crystal & system & theory & remark & result \\
\hline
Si-terminated hexagonal MoSi$_2$(10-11) with one Mo atom 2.4 Å below the surface replaced by In & - & RPBE on rescaled rev-vdW-DF2 geometries & the same calculation in rev-vdW-DF2 missed its lab check on pure metals; metastable, as a structure with a displaced host atom lies over 1 eV lower & substitution energy E$_{sub}$ with InH$_3$ gas minus 3/2 H$_2$ as the In reservoir and solid Mo as the Mo reservoir 2.42 eV; impurity segregation energy, E(this site) − E(same site type 4.6 Å deep) -0.54 eV \\
Hf in place of one Ti atom 0.6 Å below the Si/Ti-terminated C54-TiSi2(131) surface & axes a < b < c & BEEF-vdW on rescaled rev-vdW-DF2 geometries & the same calculation in rev-vdW-DF2 missed its lab check on pure metals & formation energy of substitutional Hf on the Ti site (referenced to the elemental solids) 0.33 eV; impurity segregation energy, E(this site) − E(same site type 4.6 Å deep) -0.05 eV \\
substitutional Sc atom in the top layer of Cu(110) & - & rev-vdW-DF2 & this method missed its lab check on pure metals & formation energy of substitutional Sc on the Cu site (referenced to the elemental solids) -0.74 eV; impurity segregation energy, E(this site) − E(same site type 3.7 Å deep) -0.55 eV \\
NiAl(100) slab with one Mg atom substituted at the Ni site 4.3 Å below its Al-terminated surface & - & BEEF-vdW on rescaled rev-vdW-DF2 geometries & the same calculation in rev-vdW-DF2 missed its lab check on pure metals; the clean slab may be magnetic & energy to replace one nickel atom with magnesium, using solid magnesium and ferromagnetic solid nickel as reservoirs 2.11 eV \\